First-principles data

Within WC, trigonal Zn₃Be₃S₄Te₂ (space group P3m1, No. 156) ((0001) plane strained biaxially by +1.5%) is found to have a calculated minimum direct energy gap of 1.274 eV.

monoclinic H₄CdO₂F₂ (space group C2/m, No. 12) (keeping the H₄NiO₂F₂ lattice) was studied in PBE0-1/3, where its calculated minimum direct energy gap equals 7.754 eV.